As3 Ba4 In1 Te1 (space group Cmmm)
functional: r2SCAN+rVV10
shear modulus: 18 GPa
Young's modulus: 47 GPa

(111̄)-oriented La3 N1 Sb3 surface (space group C2/m)
functional: r2SCAN+rVV10
E_vac − EF: 4.19 eV